Computed values

compound	symmetry	experimental value	functional	result
InCuC2O6	No. 148	-	DFT (PBEsol)	ΔE_f -1.27 eV atom⁻¹
Ca2CoNi6P4	Pmn21	-	DFT (PBE)	V/N 13.4 Å3/atom
4H-Si	P63/mmc	Si (phase not stated): hole mass 0.16 m_e (lowest hole mass)	DFT (PBE)	hole eff. mass (directional harmonic avg.) 0.285 mₑ
AgLiCl2	No. 166	-	optB88-vdW	V/N 19.6 Å3/atom